OFR2 gives a neutral Vac_W center in W2Mo13 (P-1, #2) (Mo-rich limit, 30-atom supercell) (remark: doubtful: it includes the strain energy of another functional's geometry) a defect formation enthalpy ΔHf of 3.13 eV. DFT-r2SCAN gives a neutral Vac_S center (site 3 of 4) in Cd7S4Se3 (R3m, #160) (42-atom supercell, referenced to the pure elements) a defect formation enthalpy ΔHf of 3.06 eV. PET-OMat-S (machine-learned potential) predicts that a neutral Vac_Sb center in CrPt6Sb (P4/mmm, #123) (32-atom supercell, referenced to the pure elements) has a defect formation enthalpy ΔHf of 0.89 eV. DFT-HSE06 predicts that a neutral Co_i center in Ba2LaRuO6 (R-3, #148) (30-atom supercell, referenced to the pure elements) (remark: not the ground state; doubtful: it includes the strain energy of another functional's geometry) has a defect formation enthalpy ΔHf of 1.63 eV. BEEF-vdW gives a neutral Vac_F center in TlNiGaF6 (P312, #149) (27-atom supercell, referenced to the pure elements) (remark: doubtful: it includes the strain energy of another functional's geometry) a defect formation enthalpy ΔHf of 4.42 eV. r2SCAN+SOC gives a neutral Si interstitial in Ba3Ga4Si2 (C2/m) (27-atom cell, from the pure elements) (remark: doubtful: it includes the strain energy of another functional's geometry) a defect formation enthalpy ΔHf of 1.38 eV. DFT (LDA) predicts that a neutral O interstitial in Ba2TiRuO6 (P4/mmm) (30-atom cell, from the pure elements) (remark: doubtful: it includes the strain energy of another functional's geometry) has a defect formation enthalpy ΔHf of 1.24 eV. PET-OMAD-S (machine-learned potential) gives a neutral Cs vacancy in Cs2TcBr4I2 (I4/mmm) (36-atom cell, from the pure elements) a defect formation enthalpy ΔHf of 3.65 eV. PET-MAD-S 1.6 (machine-learned potential) predicts that a neutral Ba vacancy (next to 7 Ba and 1 Sr) in Ba8Sr2Ca (P-1) (33-atom cell, from the pure elements) has a defect formation enthalpy ΔHf of 0.76 eV. r2SCAN+SOC gives a neutral Vac_Cu center in La2AuCu2 (P4/mbm, #127) (30-atom supercell, referenced to the pure elements) (remark: doubtful: it includes the strain energy of another functional's geometry) a defect formation enthalpy ΔHf of 0.13 eV. r2SCAN+D3(BJ)-ATM predicts that a neutral Vac_Zr center in CuZrBr6 (C2, #5) (32-atom supercell, referenced to the pure elements) (remark: doubtful: it includes the strain energy of another functional's geometry) has a defect formation enthalpy ΔHf of 9.85 eV. PET-OMAD-S (machine-learned potential) gives a neutral In interstitial in Y4Ni2InSn4 (P-1) (33-atom cell, from the pure elements) a defect formation enthalpy ΔHf of 1.14 eV.